Computed values

Compound	Case	Functional	Remark	Result
Ti-for-Si substitution at the Si-terminated CoSi2(111)/Ta-terminated TaN(0001) (WC-type) CSL interface	solute coverage 1 atom per 0.86 nm², 7:12 coincidence cell, 10.9° rotation, TaN strained -2.2% and -2.2%	RPBE	not checked against measurements; an idealized interface, with no sites tried inside the TaN	solute segregation energy to the energetically preferred site from a substitutional site in bulk CoSi2 (negative if bound) -0.55 eV
carbon substituted for silicon at the Σ11 (113)[1-10] symmetrical tilt grain boundary in fluorite-structured CoSi2	on a Si site at a distance of 2.2 Å from the grain boundary plane, 1 solute atom per 0.94 nm² of boundary	r2SCAN meta-GGA	not checked against measurements; the solute relaxes over 1 Å off that site	segregation energy from substitutional solution in the CoSi2 bulk (negative when the solute is bound) 0.03 eV
B incorporated on the Si sublattice where Si-terminated CoSi2(111) meets β-Si3N4(0001) in a coincidence lattice	on the highest-compression Si site, 1 solute per 0.49 nm², 4:1 surface-cell ratio, 0° in-plane rotation, Si3N4 under -1.2% and -1.2% strain	r2SCAN meta-GGA	not checked against measurements; an idealized interface, with no sites tried inside the Si3N4	segregation energy from substitutional solution in the CoSi2 bulk (negative when the solute is bound) -0.94 eV